compound	symmetry	system	method	remark	result
amorphous In-Zn oxide (In:Zn = 1:1)	-	In atom (bonded to 5 O at 2.05 to 2.36 Å), defect-free, quenched sample 4	HSE06 on r2SCAN geometries	such values missed their lab check, which had only other elements; a learned potential made the glass	C_Q(¹¹⁵In) 287 MHz
a-Al2O3 (7.2 OH/nm²)	-	reaction MoCl5 → MoCl4* + Cl* at a full inhibitor layer of benzotriazole (bound by benzotriazole + OH* → C6H4N3* + H2O; 3.6 per nm²), less one molecule per cell,, 1.11 nm² cell, gas at 10 Pa	transition-state theory on HSE06-D3(BJ)//r2SCAN+rVV10	not checked against measurements; a product has no bond to the surface, and might desorb; an unconfirmed saddle; one patch of a glass that a learned potential made; other bonds change too; the slab has a lower form; with estimated vibrations	log10 of the back-reaction rate constant in s⁻¹ at 400 °C 0.7
tetragonal Mg2Ir5BeB2	P4/mbm	r2SCAN structure	PBEsol + Boltzmann transport with a constant mean free path	the same calculation in r2SCAN missed its lab check; may not be converged; so anisotropic that a polycrystal's value can lie far from the mean	Hall carrier concentration nH at 295 K (from the magnitude of the mean RH) 2.33 ×10²² cm⁻³; carrier Hall mobility normalised to a mean free path of 1 nm at 295 K 2.27 cm²/(V s)
isolated Cu atom dissolved in compacted a-SiO2	-	charge 0, mean over cells' lowest sites	DD-PBE0 on r2SCAN geometries	not checked against measurements; the glass is a bond-switching model	insertion energy relative to an isolated Cu atom 0.21 eV
amorphous InGaZnO4	-	H atom (neighbours Zn at 1.69 Å (which has 3 O), Zn at 1.70 Å (2 O); nearest O at 2.85 and 2.89 Å) at an O vacancy holding two H (charge 0; as two H on metals; the missing O was bonded to 1 Ga and 2 Zn; nearest metals Zn at 1.5 Å, Zn at 2.7 Å, Zn at 2.8 Å, Zn at 3.5 Å and Ga at 3.5 Å)	LAK on r2SCAN geometries	such values missed their lab check, which had only other elements; a learned potential made the glass; the structure isn't a minimum in HSE06; includes a lasting rearrangement of the glass	²H quadrupole coupling C_Q (eQV_zz/h) 0.087 MHz; ηQ 0.02
β-silicon nitride	P6_3/m	V_{N}–Ge_{Si} pair, charge 0, spin 1/2, on the N site with 3 Si at a mean 1.73 Å, about Cs symmetry, nucleus: N with 3 Si at 1.72 to 1.73 Å, 1.72 Å from the atom with the most spin, mean of 2 alike	HSE06	-	integrated p spin density inside the atomic PAW sphere 0.026 electrons
orthorhombic CaGa	Cmcm	r2SCAN structure, axes a < c < b	HSE06	the lattice has imaginary phonons at 295 K in one or more functionals	ρλ along the a axis at constant λ 9.57 ×10⁻¹⁶ Ω m²; ρ₀λ product along b (constant mean free path approximation) 34.1 ×10⁻¹⁶ Ω m²; ρλ along the c axis at constant λ 32.9 ×10⁻¹⁶ Ω m²; ρ·λ (constant-MFP model, with ρ taken as 3/Tr σ) 18.3 ×10⁻¹⁶ Ω m²
Cu2O(100) with 5.6 bridging OH per 100 Å² (model for the native oxide on copper)	-	reaction Ru(tmm)(CO)3 → Ru(tmm)(CO)2* + CO (Ru(tmm)(CO)3 = tricarbonyl(trimethylenemethane)ruthenium) at a full inhibitor layer of 3-hexyne (bound by hexyne + H* → C6H11*; 2.8 per nm²), less one molecule per cell,, 1.43 nm² cell, gas at 10 Pa	transition-state theory on HSE06-D3(BJ)//r2SCAN+rVV10	not checked against measurements; with estimated vibrations	log10 of the net rate per site in s⁻¹ at 150 °C, for this reaction in the absence of competing ones -19.0; log10 of the net rate per site in s⁻¹ at 250 °C, for this reaction in the absence of competing ones -15.7; log10 of the net rate per site in s⁻¹ at 350 °C, for this reaction in the absence of competing ones -13.5
amorphous hydrogenated silicon carbonitride (a-SiCN:H) containing 39 at.% hydrogen (Si36N22C28H54 model)	-	reaction Si-N + H2 → Si-H + H-N of one molecule with one Si-N bond, at one 1.79 Å bond picked for a low transition state, with the attacked Si bonded to 1 N and 3 C, and the leaving N to 3 Si at angles of 106° and 115° to the bond	rev-vdW-DF2 on r2SCAN+rVV10 geometries	barely checked against measurements; the glass is a bond-switching model; other bonds change too; probably about 0.2 eV too low, to judge by coupled cluster on molecules; the highest of 2 saddles	relative TS energy ΔETS (w.r.t. the gas-phase reactant and guest-free glass) 1.60 eV; barrier height from the molecule's lowest-energy configuration adjacent to the bond 1.73 eV
Mo(110) (clean surface)	-	reaction MoOCl4 → MoOCl3* + Cl* at a full inhibitor layer of butylphosphonic acid (bound by BuPO3H2 → PC4H10O3* + ½ H2; 5.9 per nm²), less one molecule per cell,, 1.54 nm² cell	optB88-vdW//r2SCAN+rVV10	not checked against measurements; a product has no bond to the surface, and might desorb; the inhibitors move aside, over an unknown barrier; the reference layer relaxed to a lower form	final-state energy with products adsorbed, relative to reactants at infinite separation -2.00 eV
a Si dangling bond (backed by three O) with added SH near the interface of SiO2 on the polar faces of 4H-SiC	-	4.6 Å into the amorphous SiO2 from interface 1, the Si face, (0001), of 4H-SiC against SiO2	r2SCAN	one site in one model; shallow levels aren't counted; a lower structure may be missing	most stable charge state from the VBM to the CBM of 4H-SiC 0.00 e
gas-phase reaction Si(OH)(OtBu)3 + H2O → Si(OH)2(OtBu)2 + tBuOH	-	-	transition-state theory on r2SCAN-D4//PBE0-D3(BJ)	not checked against measurements; the barrier from the reactants' complex may be much higher	decadic logarithm of the rate per molecule (s⁻¹) at T = 200 °C with 100 Pa of the co-reactant -10.0; decadic logarithm of the rate per molecule (s⁻¹) at T = 300 °C with 100 Pa of the co-reactant -8.0; decadic logarithm of the rate per molecule (s⁻¹) at T = 400 °C with 100 Pa of the co-reactant -6.6